{"formula": "clean GaAs(111)B-(2×2) surface", "case": "reaction In(CH3)3(g) → In(CH3)2* + CH3* (dissociative adsorption) at two atoms of one trimer (bare As and bare As), surface cell area 1.66 nm²", "xc": "r2SCAN+rVV10", "In-As distance at the transition state (a bond that the reaction forms) [Å]": 2.86, "C-As distance at the transition state (a bond that the reaction forms) [Å]": 2.35, "In-C distance at the transition state (a bond that the reaction breaks) [Å]": 2.55, "lower bound on the transition state's imaginary frequency [cm-1]": 193}